| Compound | Symmetry | Method | Computed band gap [eV] |
|---|---|---|---|
| oxovanadium(V) phosphate | P4/nmm | r2SCAN+rVV10 | 1.73 |